First-principles data

| crystal | symmetry | case | functional | remark | electron effective mass [mₑ] |
|---|---|---|---|---|---|
| ZnGa2Se2S2 | Cmm2, #35 | 1 + 1 superlattice | HLE17 | - | 0.23 |
| BaGaBi | P3m1, #156 | - | DFT-r2SCAN | - | 0.28 |
| NbSeSH | R3m, #160 | 1 + 1 superlattice | DFT (LDA) | - | 0.61 |
| In2BrCl | Pmmn | 4 + 4 superlattice | DFT-r2SCAN | doubtful | 0.27 |